Simulation summary

- Te2SeO7 (Pmn21): G0W0@r2SCAN calculated E_g,dir − E_g (G0W0, no excitonic effects) 0.10 eV
- Ba3SrNb2O9 (P-3m1): G0W0@r2SCAN calculated E_g,dir − E_g (G0W0, no excitonic effects) 0.04 eV
- YSc3O6 (P21/m): G0W0@r2SCAN calculated E_g,dir − E_g (G0W0, no excitonic effects) 0.00 eV
- HgZn2Te3 (Cc): G0W0@r2SCAN calculated E_g,dir − E_g (G0W0, no excitonic effects) 0.00 eV